First-principles data

formula & space group & case & functional & remark & result \\
\hline
intermetallic Sr$_{2}$PtSn$_{6}$ & P$\bar{3}$m1, trigonal & (10$\bar{1}$0) surface, t$_{film}$ = 11.6 Å & r²SCAN+SOC & - & work function φ 3.2 eV \\
indium hafnium oxide (In$_{2}$HfO$_{5}$) & - & (001) surface slab, ~11 Å thick, indexed on the ordered crystal's axes, outermost In replaced by Sc & r2SCAN & - & E$_{vac}$ − E$_{CBM}$ 2.0 eV \\
PtSnS$_{2}$Se$_{2}$ & Cm, monoclinic & - & HISS & - & calculated minimum direct band gap 2.195 eV; directional harmonic mean hole mass ⟨1/m$_{h}$*⟩⁻¹ 0.471 m₀ \\
MgPb$_{5}$Se$_{3}$S$_{3}$ & P4/mmm, tetragonal & - & PBEsol & - & volume 26 Å3/atom \\
SnSi$_{3}$C & Cm, monoclinic & - & r2SCAN & - & average nearest-neighbor distance for silicon atoms 2.086 Å \\
Li2PdI6 & P-31m & - & PBEsol+DMFT & - & calculated energy band gap 1.0 eV \\
cesium silver iron chloride & Fm$\bar{3}$m, cubic & - & PBEsol & not the ground state & VRH Poisson's ratio 0.333; aggregate compressional wave velocity V$_{P}$ 3.586 km s⁻¹; polycrystalline shear wave velocity 1.796 km s⁻¹; Debye temperature from elastic constants 203.2 K \\
intermetallic Nb$_{5}$Mo$_{4}$Co & P4/mmm, tetragonal & - & r2SCAN & - & calculated energy band gap 0.0 eV \\
Sc2PdCuAl4 & Amm2 & (110) surface, 8.8 Å film & PBEsol & - & mean density of states in a window of roughly ±0.2 eV centred on E$_{F}$ 0.613 states/eV per atom \\
intermetallic CoNi$_{3}$CuAl$_{5}$ & P4mm, tetragonal & Pt dopant on a Ni site (PtNi) (site 1 of 3), sublattice concentration 1/12 & PBEsol & - & lattice parameter a 2.871 Å; c 14.55 Å; mean dopant-site bond length (CN = 8) 2.562 Å; atomic volume change ΔΩ/Ω$_{0}$ 1.202 % \\
intermetallic LaPd$_{9}$In$_{2}$ & P4/mmm, tetragonal & neutral La-on-In antisite defect (LaIn), supercell size: 24 atoms & r2SCAN & - & mean outward displacement of first-shell atoms from the defect site 0.063 Å; maximum atomic displacement in the host lattice 0.122 Å \\
Sn$_{3}$S$_{2}$Se$_{4}$ & P$\bar{3}$m1, trigonal & P dopant on a S site (PS), 12.5% P-doped & r²SCAN+D3(BJ) & - & calculated gap between the highest occupied and lowest unoccupied levels 0.000 eV; calculated width of the largest electronic gap close to E$_{F}$ 0.214 eV \\